Computed values

## CrGe2O6 in Amm2
r2SCAN+U results
cell volume per atom: 9.4 Å3/atom

## orthorhombic-II ZrO<sub>2</sub>, compare: structure
LDA against the same structure results
LDA energy relative to the lower-energy structure reported for its trial: 42 meV atom⁻¹

## hexagonal Mo<sub>2</sub>Fe<sub>3</sub>Si in P6<sub>3</sub>/mmc
r2SCAN meta-GGA results
net magnetization: 1.23 μB/atom

## orthorhombic Zr<sub>5</sub>Sn<sub>3</sub>Sb in Cmcm
r2SCAN meta-GGA results
cell volume per atom: 22.2 Å3/atom

## tetragonal BeP<sub>2</sub>O<sub>6</sub> in I-42d
r2SCAN meta-GGA results
r2SCAN electronic dielectric constant: 2.37

## ScNiSi2 in Cmcm
r2SCAN meta-GGA results
cell volume per atom: 14.0 Å3/atom

## orthorhombic RhPd<sub>8</sub>Pb in Amm2
DFT (PBE) results
calculated band gap E<sub>g</sub>: 0.00 eV

## Mg3Zn3N4 in P3m1
HSE06 hybrid DFT results
net magnetization: 0.00 μB/atom

## orthorhombic Na<sub>3</sub>AlAs<sub>2</sub> in Ibam
G0W0@r2SCAN results
offset of the lowest direct bandgap above the fundamental bandgap in one-shot GW before excitonic corrections: 0.13 eV

## LiVWCl6 in P312
r2SCAN+U results
calculated minimum vertical gap between the valence and conduction bands: 3.07 eV

## AcPt2Tl in Pmma
r2SCAN meta-GGA results
mass density: 14.15 g cm⁻³
cohesive energy (E<sub>coh</sub>): 5.08 eV per atom
DOS(E<sub>F</sub>): 0.383 per eV per atom

## monoclinic LiOH·2H<sub>2</sub>O in Cm
r2SCAN+rVV10 results
mass density: 1.55 g cm⁻³
cohesive energy (E<sub>coh</sub>): 3.67 eV per atom

## monoclinic Sr<sub>24</sub>P<sub>13</sub>N<sub>35</sub> in Cm
HSE06 hybrid DFT results
calculated band gap E<sub>g</sub>: 3.08 eV

## Fe2Mo3O12 in Imm2
r2SCAN+U results
mass density: 3.76 g cm⁻³

## tetragonal ZnMnO<sub>2</sub> in P-4m2
r2SCAN+U results
net magnetization: 0.00 μB/atom

## orthorhombic Ta<sub>2</sub>FeSi<sub>2</sub> in Immm, double counting: fixed, kelvin: 600
PBEsol+DMFT at 600 K with a fixed double counting results
relative DMFT spectral weight of the magnetic ions at the poorer gap edge (taken as 0 for no gap or a gap set by a wide band): 0.0 %
mean long-time local moment on iron in dynamical mean-field theory: 0.5 μ_B

## cubic double perovskite Ba<sub>2</sub>YMoO<sub>6</sub>
r2SCAN meta-GGA results
ΔE<sub>f</sub>: -3.08 eV per atom

## triclinic LiMnFe<sub>2</sub>O<sub>4</sub> in P-1, element: Fe
PBEsol+U+V results
average linear-response Hubbard U: 6.18 eV
mean linear-response V (metal–ligand): 0.80 eV
d character of the VBM (PBEsol+U+V): 31 %

## matlockite-type SrBrF
r2SCAN meta-GGA results
mass density: 4.70 g cm⁻³
energy above the lowest-energy combination of other phases: -60 meV atom⁻¹
cohesive energy (E<sub>coh</sub>): 4.72 eV per atom

## cubic LiTlSn in F-43m
r2SCAN meta-GGA results
ΔE<sub>f</sub>: -0.14 eV per atom

## monoclinic Fe<sub>2</sub>O<sub>3</sub> in Cm
r2SCAN meta-GGA results
net magnetization: 0.50 μB/atom
measured: Fe2O3 (γ (spinel structure), Fd-3m): saturation moment per atom = 0.472 μB (1.3 to 4.2 K, ballistic magnetisation)

## monoclinic TaNbS<sub>2</sub>Br<sub>2</sub> in Cm
optB86b-vdW results
mass density: 6.23 g cm⁻³
energy above the lowest-energy combination of other phases: 32 meV atom⁻¹

## hexagonal MoN in P-6m2
DFT (PBEsol) results
ΔE<sub>f</sub>: -0.59 eV per atom
measured: MoN (phase not stated): formation enthalpy = -17 kcal/mol, or -0.369 eV/atom

## tetragonal TiGaGe in I4<sub>1</sub>/amd
r2SCAN meta-GGA results
ΔE<sub>f</sub>: -0.39 eV per atom